According to optB86b-vdW, 1T'-TaTe2 (C2/m) has a total magnetic moment per atom of 0.00 μB/atom.

At the r2SCAN level, ScZn2Ge2 (P-3m1) shows a total magnetic moment per atom of 0.00 μB/atom.

At the rev-vdW-DF2 level, Zr8Mo15O60(SO4) (Cm) shows a total magnetic moment per atom of 0.00 μB/atom.

According to r²SCAN+rVV10, K2CuCl5 (Pnma) has a total magnetic moment per atom of 0.00 μB/atom.

According to r²SCAN+rVV10, PtSbS (P2_13) has a total magnetic moment per atom of 0.00 μB/atom.

At the r²SCAN+rVV10 level, Cs2Pd3Te4 (Fmmm) shows a total magnetic moment per atom of 0.00 μB/atom.

According to BEEF-vdW, Sr2Pt7Ga12 (P-6) has a total magnetic moment per atom of 0.00 μB/atom.

At the r²SCAN+rVV10 level, delafossite CuGaO2 (R-3m) shows a total magnetic moment per atom of 0.00 μB/atom.

According to r²SCAN+rVV10, Ca2Ga3Ge (Pmm2) has a total magnetic moment per atom of 0.00 μB/atom.

According to r2SCAN, Ti6AuGa (Pm-3) (remark: the magnetic order is undecided) has a total magnetic moment per atom of 0.00 μB/atom.

According to r²SCAN+D4, Ac4N3 (R-3m) has a total magnetic moment per atom of 0.00 μB/atom.

According to r2SCAN, Y11Al20WO48 (F222) (remark: the magnetic order is undecided) has a total magnetic moment per atom of 0.01 μB/atom.

At the r²SCAN+U level, In2V2O7 (C2/m) (remark: the magnetic order is undecided) shows a total magnetic moment per atom of 0.18 μB/atom.

At the r2SCAN level, HgZn15Si8O40 (P1) shows a total magnetic moment per atom of 0.00 μB/atom.

According to r2SCAN, RuS (F-43m) has a total magnetic moment per atom of 0.00 μB/atom.

At the HSE06 level, clinopyroxene CaMnSi2O6 shows a total magnetic moment per atom of 0.00 μB/atom.